DFT results

optB88-vdW run on Ac1 Na1 Pb2 S4 in I4/mmm finished: formation energy = -1.40 eV per atom
RPA@r2SCAN run on Al1 Cu3 in I4/mmm finished: formation energy = -0.18 eV per atom; vs experimental value: Al1 Cu3 (phase not stated): formation enthalpy = -16.8 kcal/mol (298 K)
r2SCAN+D3(BJ) run on Cd1 Hg1 S2 Te4 Zn4 in C222 (remark: doubtful: it includes the strain energy of another functional's geometry) finished: formation energy = -0.54 eV per atom
hybrid DFT (HSE06) run on Mg1 O6 Pt2 Zn1 in R3 finished: formation energy = -1.14 eV per atom
DFT (PBEsol) run on Cd4SSe2Te in P-4m2 finished: formation energy = -0.51 eV per atom
PET-OMat-S+D3(BJ) (machine-learned potential) run on Ba2 Sb2 Sr1 in P-3m1 finished: formation energy = -0.98 eV per atom
PET-OMat-S (machine-learned potential) run on A15 Ta3Au finished: formation energy = -0.06 eV per atom
PET-OMat-S (machine-learned potential) run on Pb3 Pt5 in Cmmm (remark: doubtful: it relaxed to a cell whose proportions differ from the given one's by over 8%) finished: formation energy = 0.05 eV per atom
AM05 run on Cu1 Li1 O4 Sc2 in R-3m, 1 + 1 superlattice (remark: doubtful: it includes the strain energy of another functional's geometry) finished: formation energy = -2.57 eV per atom
DFT (PBEsol) run on Ca2 La4 N1 O1 Sn2 in I4/mmm finished: formation energy = -1.33 eV per atom
MACE-MPA-0 (machine-learned potential) run on Ag6In in C2/m finished: formation energy = -0.04 eV per atom
DFT (PBEsol) run on Ag1 Au4 In1 in C2/m finished: formation energy = -0.11 eV per atom
DFT-LDA run on O8 Si1 Sn2 Zr1 in Cmm2 (remark: doubtful: it includes the strain energy of another functional's geometry) finished: formation energy = -2.62 eV per atom
hybrid DFT (HSE06) run on Ba2CuN2 in I4/mmm (remark: doubtful: it includes the strain energy of another functional's geometry) finished: formation energy = -0.20 eV per atom
RPA@r2SCAN run on Cr4 V1 Zr1 in F-43m finished: formation energy = -0.01 eV per atom
RPA@r2SCAN run on Cs1 Ga1 H1 Sb1 in P3m1 finished: formation energy = -0.40 eV per atom
DFT (r2SCAN) run on 2H delafossite CuGaO2 finished: formation energy = -1.54 eV per atom
SevenNet-l3i5 (machine-learned potential) run on Mg3 Nb2 Pt6 Ta1 in Cmmm finished: formation energy = -0.73 eV per atom
DFT (PBEsol) run on Al1 F5 K2 in P4/mmm finished: formation energy = -3.27 eV per atom
PET-OMat-S (machine-learned potential) run on B2 In1 Mn2 in Cmmm finished: formation energy = -0.19 eV per atom
MACE-MPA-0 (machine-learned potential) run on Be1 Hg1 S2 in Cm finished: formation energy = -0.53 eV per atom
DFT (PBEsol) run on Ir1 Pt1 Rh2 in I4/mmm finished: formation energy = -0.02 eV per atom
hybrid DFT (HSE06) run on Al3 Co1 Cu1 Ni1 in P3m1 (remark: doubtful: it includes the strain energy of another functional's geometry) finished: formation energy = -0.42 eV per atom
DFT (PBEsol) run on Bi2 Nb3 Ti1 V2 in I4mm finished: formation energy = 0.12 eV per atom